## Ca$_{5}$Ti$_{2}$N$_{6}$ [P$\bar{1}$, No. 2]
r2SCAN results
valence-band separation E$_{v1}$ − E$_{v2}$: 0.04 eV

## Pd$_{9}$Zn$_{2}$Sb [P4/mmm, No. 123]
r2SCAN results
product of resistivity and electron mean free path along the least favourable axis: 12.8 ×10⁻¹⁶ Ω m²